According to harmonic transition-state theory on rev-vdW-DF2, the ligand-dissociation step Mo(cyclo[CCHCHCHCH])(CO)₂(NO)* ⟶ Mo(CO)₂(NO)* + cyclo[CCHCHCHCH]* at the Mo(321) surface (remark: this method missed its lab check on barriers; an adsorbate's ring lies on the surface, and has nearly left its metal) has a log10 k_fwd (s⁻¹) at 200 °C of -0.5, a log10 k_fwd (s⁻¹) at 300 °C of 1.9 and a log10 k_fwd (s⁻¹) at 400 °C of 3.6.
At the harmonic transition-state theory on r2SCAN+rVV10//rev-vdW-DF2 level, the reaction (CH3)2NNH2* → N(CH3)2* + NH2* on Ru(0001) precovered with 2.9 tmm per nm² (1.02 nm² cell, tmm: trimethylenemethane) (remark: the same calculation in rev-vdW-DF2 missed its lab check on clean surfaces' barriers; may be too fast, as any rise to the separated fragments isn't counted) shows a log10 k_fwd (s⁻¹) at 200 °C of 6.9, a log10 k_fwd (s⁻¹) at 300 °C of 7.9 and a log10 k_fwd (s⁻¹) at 400 °C of 8.6.